Calculated properties

| Compound | Space group | System | Theory | Shortest C–Al separation, defect charge -1 [Å] | Displacement of C from the lattice site in charge state -1 [Å] |
|---|---|---|---|---|---|
| Ga3AlP4 | P-43m | point defect C_P, ordered alloy | DD-RSH-CAM | 1.99 | 0.03 |